First-principles data

reaction SFBr(g) + e⁻ → SBr⁺(g) + F⁻(g) + e⁻ by r2SCAN-D4//ωB97X-D3(BJ) (remark: not checked against measurements) -> thermochemical threshold at 0 K 9.36 eV
dissociative electron attachment to gas-phase GeCl4(NH3) producing GeCl4⁻ and NH3 by PBE0-D3(BJ)//ωB97X-D3(BJ) (remark: not checked against measurements) -> thermochemical threshold at 0 K -1.81 eV
gas-phase dissociative ionization e⁻ + Rh(EtCp) → Rh + EtCp⁺ + 2 e⁻ by PBE0-D3(BJ)//ωB97X-D3(BJ) (remark: not checked against measurements; a ground state's spin is unsure; an atom's spin-orbit lowering may be too small) -> thermochemical threshold at 0 K 10.82 eV
the gas-phase dissociative electron attachment e⁻ + TeCl3 → TeCl2⁻ + Cl by PBE0-D3(BJ)//ωB97X-D3(BJ) (remark: not checked against measurements) -> thermochemical threshold at 0 K -0.95 eV
e + HfF2(NH3) → NH3 + HfF2+ + 2e (dissociative ionization, gas phase) by PBE0-D3(BJ)//ωB97X-D3(BJ) (remark: not checked against measurements; the spin-orbit correction may lower a closed shell slightly too much) -> thermochemical threshold at 0 K 8.46 eV
gas-phase dissociative ionization e⁻ + Sn(OMe)2 → Sn(OMe)⁺ + OCH3 + 2 e⁻ by CCSD(T)//ωB97X-D3(BJ) (remark: not checked against measurements) -> thermochemical threshold at 0 K 10.03 eV
reaction TaCl4I(g) + e⁻ → TaCl4⁺(g) + I⁻(g) + e⁻ by CCSD(T)//ωB97X-D3(BJ) (remark: not checked against measurements) -> thermochemical threshold at 0 K 6.30 eV
gas-phase ion-pair formation e⁻ + CoH(chd) → CoH⁻ + chd⁺ + e⁻, chd: 1,3-cyclohexadiene by ωB97M-V//ωB97X-D3(BJ) (remark: not checked against measurements; a ground state's spin is unsure) -> thermochemical threshold at 0 K 8.93 eV
the gas-phase dissociative ionization e⁻ + SiMe(NEt2) → Si(NEt2) + CH3⁺ + 2 e⁻ by B2GP-PLYP-D3(BJ)//ωB97X-D3(BJ) (remark: not checked against measurements) -> thermochemical threshold at 0 K 12.76 eV
gas-phase dissociative ionization e⁻ + InMe2(NEt2) → InMe2 + NEt2⁺ (rearranged) + 2 e⁻ by PBE0-D3(BJ)//ωB97X-D3(BJ) (remark: not checked against measurements) -> thermochemical threshold at 0 K 7.66 eV
appearance of Cl⁺ from gaseous AlHCl2 under electron impact (co-products: AlHCl + 2 e⁻) by CCSD(T)//ωB97X-D3(BJ) (remark: not checked against measurements) -> thermochemical threshold at 0 K 17.97 eV
the gas-phase dissociative ionization e⁻ + GaCpMe → GaMe + Cp⁺ + 2 e⁻ by ωB97M-V//ωB97X-D3(BJ) (remark: not checked against measurements) -> thermochemical threshold at 0 K 9.49 eV
gas-phase dissociative ionization e⁻ + Ta(SiMe3)Cl4 → TaCl4⁺ + SiMe3 + 2 e⁻ by r2SCAN-D4//ωB97X-D3(BJ) (remark: not checked against measurements) -> thermochemical threshold at 0 K 9.01 eV
gas-phase dissociative electron attachment e⁻ + Ga(NMe2)3 → Ga(NMe2)2 + NMe2⁻ by PBE0-D3(BJ)//ωB97X-D3(BJ) (remark: not checked against measurements) -> thermochemical threshold at 0 K 2.60 eV
gas-phase ion-pair formation e⁻ + La(SMe)3 → La(SMe)2⁺ + SMe⁻ + e⁻ by B2GP-PLYP-D3(BJ)//ωB97X-D3(BJ) (remark: not checked against measurements) -> thermochemical threshold at 0 K 7.41 eV
gas-phase ion-pair formation e⁻ + SiHMe2Cl → SiHMe2⁺ + Cl⁻ + e⁻ by PBE0-D3(BJ)//ωB97X-D3(BJ) (remark: not checked against measurements) -> thermochemical threshold at 0 K 8.09 eV
the gas-phase ion-pair formation e⁻ + Ru(OH) → Ru⁺ + OH⁻ + e⁻ by PBE0-D3(BJ)//ωB97X-D3(BJ) (remark: not checked against measurements; an atom's spin-orbit lowering may be too small) -> thermochemical threshold at 0 K 8.92 eV
gas-phase dissociative electron attachment e⁻ + SiMe2(SiMe3) → SiMe2⁻ + SiMe3 by ωB97M-V//ωB97X-D3(BJ) (remark: not checked against measurements) -> thermochemical threshold at 0 K 1.94 eV
gas-phase dissociative ionization e⁻ + SiMe2Et → SiMe2 + C2H5⁺ + 2 e⁻ by r2SCAN-D4//ωB97X-D3(BJ) (remark: not checked against measurements) -> thermochemical threshold at 0 K 10.88 eV
formation of the C2H4⁺/Rh(CO)⁻ ion pair in electron collisions with free Rh(C2H4)(CO) molecules by r2SCAN-D4//ωB97X-D3(BJ) (remark: not checked against measurements) -> thermochemical threshold at 0 K 10.38 eV
SiFClI⁻ formation by electron attachment to gas-phase SiHFClI with loss of a neutral hydrogen atom by r2SCAN-D4//ωB97X-D3(BJ) (remark: not checked against measurements) -> thermochemical threshold at 0 K 0.87 eV
gas-phase dissociative ionization e⁻ + MoOCl(NMe2) → MoOCl + NMe2⁺ + 2 e⁻ by PBE0-D3(BJ)//ωB97X-D3(BJ) (remark: not checked against measurements; a ground state's spin is unsure; the ion is taken intact, though it has a lower isomer) -> thermochemical threshold at 0 K 11.96 eV
the gas-phase dissociative ionization e⁻ + Mg(NH2)(OtBu) → Mg(NH2) + OtBu⁺ (rearranged) + 2 e⁻ by B2GP-PLYP-D3(BJ)//ωB97X-D3(BJ) (remark: not checked against measurements) -> thermochemical threshold at 0 K 10.05 eV
the gas-phase dissociative ionization e⁻ + Sn(allyl)Me3 → Sn(allyl)Me2⁺ + CH3 + 2 e⁻ by PBE0-D3(BJ)//ωB97X-D3(BJ) (remark: not checked against measurements) -> thermochemical threshold at 0 K 8.92 eV